First-principles data

revTPSS run on Ni3IrCo2GeSi5 [Pmm2, #25] (remark: doubtful: it includes the strain energy of another functional's geometry) finished: ΔH_mix relative to Co3Ni3GeSi5 (Pmm2) and Ir3Ni3GeSi5 (Pmm2) = 28.52 meV/atom